When a V_N[0] center (site 2 of 2) in Hf4CN3 [Cmmm, No. 65] (32-atom cell, from the pure elements) is calculated with DFT-r2SCAN (remark: doubtful: it includes the strain energy of another functional's geometry), the defect formation energy is 3.8 eV.